Calculated properties

Ba2MgBiO6 in Fm-3m, #225, cadmium dopant on a magnesium site, substituted fraction x = 1/4 by MVS => DOS near EF (about ±0.4 eV) 0.725 states/eV per atom
HfZrSn in P31m, #157, titanium dopant on a hafnium site, substituted fraction x = 1/9 by SOGGA => DOS near EF (about ±0.4 eV) 0.604 states/eV per atom
BaMnGa2Ge in P2/m, #10, arsenic dopant on a germanium site, substituted fraction x = 1/6 by r2SCAN+rVV10 => DOS near EF (about ±0.4 eV) 0.404 states/eV per atom
Y3Ni6Al2 in Im-3m, #229, zirconium dopant on an yttrium site, substituted fraction x = 1/12 by r2SCAN => DOS near EF (about ±0.4 eV) 0.630 states/eV per atom
1T-TiSe2 in P-3m1, #164, lutetium dopant on a titanium site, Lu doping level: 11.1% by rVV10 => DOS near EF (about ±0.4 eV) 0.284 states/eV per atom
Cu8P in I4/mmm, #139, neutral phosphorus on the copper site (next to 10 Cu and 2 P), 27-atom host supercell by HSE06 => DOS near EF (about ±0.4 eV) 0.243 states/eV per atom
BaCuBi in P-6m2, #187 by r2SCAN => DOS near EF (about ±0.4 eV) 0.276 states/eV per atom
Ti2AlN in P63/mmc, Pt substituting for Al, 25% Pt by rMS-RPBEl => DOS near EF (about ±0.4 eV) 0.463 states/eV per atom
Pd3AuP8 in R-3, #148, sulfur dopant on a phosphorus site (next to 1 P and 3 Pd), S doping level: 3.12% by vdW-DF-C09 => DOS near EF (about ±0.4 eV) 0.366 states/eV per atom
Ti3InS6 in P-3m1 by LDA => DOS near EF (about ±0.4 eV) 0.403 states/eV per atom
La2Ni4GaSi3 in P-4m2, neutral Ga-on-Si antisite (4-fold site), 30-atom cell by HSE12s => DOS near EF (about ±0.4 eV) 0.546 states/eV per atom
TaV3Pt12 in Fmm2, #42 by r2SCAN => DOS near EF (about ±0.4 eV) 0.769 states/eV per atom, excess enthalpy over a mechanical mixture of Pmmn VPt3 and Pmmn TaPt3 4.630 meV per atom
Sc2ZrAl6 in P6/mmm, #191, hafnium dopant on a zirconium site, substituted fraction x = 1/6 by r2SCAN => DOS near EF (about ±0.4 eV) 0.344 states/eV per atom
ZrTi3NbN5 in R3m, neutral Nb vacancy, 40-atom cell by r2SCAN => DOS near EF (about ±0.4 eV) 0.377 states/eV per atom
Sr2CaPt7Si2 in C2/m, #12, neutral missing strontium atom, 36-atom host supercell by r2SCAN => DOS near EF (about ±0.4 eV) 0.322 states/eV per atom
TiMo3S4Se4 in P3m1, Br substituting for S (site 1 of 4), 1 in 16 by r2SCAN+D3(BJ)-ATM => DOS near EF (about ±0.4 eV) 0.246 states/eV per atom
Ba2Au3Zn4Al in P-4m2, #115, neutral missing zinc atom (site 2 of 3), 40-atom host supercell by MS-PBEl => DOS near EF (about ±0.4 eV) 0.483 states/eV per atom
NbMoSi in Pnma, #62 by HSE06 => DOS near EF (about ±0.4 eV) 0.550 states/eV per atom
Nb2CSb in R-3m, #166, germanium dopant on an antimony site, substituted fraction x = 1/13 by TM => DOS near EF (about ±0.4 eV) 0.655 states/eV per atom
Mg11YCu in C2/m by HSE06 (remark: doubtful) => DOS near EF (about ±0.4 eV) 0.416 states/eV per atom
Cr4BiSe8 in R-3m, #166 by r2SCAN => DOS near EF (about ±0.4 eV) 0.352 states/eV per atom, spin polarisation of the electronic states near the Fermi level 75.42 %, maximum spin magnetic moment on a single atom 3.240 Bohr magnetons
perovskite Ti3AlC by AM05 => DOS near EF (about ±0.4 eV) 0.678 states/eV per atom
ordered Pt3Si0.25Ge0.75 in Cm, #8 by PBEsol => DOS near EF (about ±0.4 eV) 0.350 states/eV per atom, excess enthalpy over a mechanical mixture of C2/m Pt3Si and C2/m Pt3Ge 3.256 meV per atom
NbIr in P4/mmm, Cd substituting for Nb, 1 in 16 by HSE06 => DOS near EF (about ±0.4 eV) 0.619 states/eV per atom
Sc2Ti3Mn3P4 in Pmm2 by r2SCAN+rVV10 (remark: doubtful) => DOS near EF (about ±0.4 eV) 0.515 states/eV per atom, spin polarisation of the electronic states near the Fermi level 1.05 %, maximum spin magnetic moment on a single atom 3.754 Bohr magnetons
Pu2Ir3Rh3B4 in P6/mmm, #191 by r2SCAN => DOS near EF (about ±0.4 eV) 0.549 states/eV per atom, spin polarisation of the electronic states near the Fermi level 58.16 %, maximum spin magnetic moment on a single atom 4.990 Bohr magnetons
Ca2Zn7In in P-4m2, Ni substituting for Zn (site 3 of 5), 14.3% Ni by LDA+SOC => DOS near EF (about ±0.4 eV) 0.521 states/eV per atom
FeN2 in Pnnm, #58, nickel dopant on an iron site, substituted fraction x = 1/8 by PBEsol => DOS near EF (about ±0.4 eV) 0.645 states/eV per atom
ScPd6Ge2 in P-62m by PBEsol => DOS near EF (about ±0.4 eV) 0.335 states/eV per atom, shear modulus (VRH average) 45.58 GPa, Hill-averaged Young's modulus 125.0 GPa, second-order elastic constant C11 243.2 GPa, second-order elastic constant C12 154.8 GPa, second-order elastic constant C13 132.2 GPa
Zr3MoAl2N2 in P3m1, #156, vanadium dopant on a zirconium site (site 1 of 3), substituted fraction x = 1/12 by HSE06 => DOS near EF (about ±0.4 eV) 0.354 states/eV per atom
WMo2VSe8 in Pmm2 by r2SCAN => DOS near EF (about ±0.4 eV) 0.323 states/eV per atom
Ti2Sn in P63/mmc by MVS (remark: doubtful: the cells may be in different spin or electronic states, so their differences needn't come from the stated change) => DOS near EF (about ±0.4 eV) 0.667 states/eV per atom